Computed values

Y6Fe4AgAu in I4/mmm, tetragonal was studied in DFT (r2SCAN) (remark: doubtful: it relaxed to a cell whose proportions differ from the given one's by over 8%), where its bulk modulus K equals 66 GPa.
V2Mn in P-3m1 was studied in PET-OMat-S (machine-learned potential), where its bulk modulus K equals 211 GPa.
Within DFT (PBEsol), AgPd2Zn in P4/mmm, tetragonal (relaxed from Cmmm) (remark: doubtful: differences from other cells or methods may come from unequal k-meshes, smearings or other settings) is found to have a bulk modulus K of 161 GPa.
Within PET-MAD-S 1.6 (machine-learned potential), Mg2Zn5S4Se3 in R3m is found to have a bulk modulus K of 63 GPa.
Within SevenNet-l3i5 (machine-learned potential), Zr4SnC2Se in P-6m2, hexagonal is found to have a bulk modulus K of 143 GPa.
Within PET-MAD-S 1.6 (machine-learned potential), TiIr2 in Cmmm, orthorhombic is found to have a bulk modulus K of 248 GPa.
SrGeF6 (strontium hexafluorogermanate) in R-3, rhombohedral was studied in DFT-LDA (remark: doubtful: it relaxed to a cell whose proportions differ from the given one's by over 8%), where its bulk modulus K equals 51 GPa.
Mg2LuSbO6 in R3, rhombohedral (in the Mg2ScSbO6 lattice) was studied in SevenNet-0 (machine-learned potential), where its bulk modulus K equals 173 GPa.
Within hybrid DFT (HSE06), BaCaV2O7 in C2, monoclinic is found to have a bulk modulus K of 66 GPa.
Ir3Ag2Cu2 in I4mm, tetragonal was studied in SevenNet-l3i5 (machine-learned potential), where its bulk modulus K equals 176 GPa.
Within PET-OMat-S (machine-learned potential), Zn4SnTe5 in Imm2, orthorhombic is found to have a bulk modulus K of 35 GPa.
W2CoPt4Cu in P4/mmm, tetragonal was studied in SevenNet-0 (machine-learned potential), where its bulk modulus K equals 261 GPa.
Within PET-OMat-S (machine-learned potential), Y2Co2CPb2 in C2/m, monoclinic is found to have a bulk modulus K of 74 GPa.
Sr2NiO3Br in P4/nmm was studied in DFT (r2SCAN), where its bulk modulus K equals 40 GPa.
Within DFT (r2SCAN), Rb2AgCuTe2 in P-6m2, hexagonal is found to have a bulk modulus K of 28 GPa.
Ag2CaSiS4 in Pmn21, orthorhombic was studied in PET-OMAD-S (machine-learned potential), where its bulk modulus K equals 49 GPa.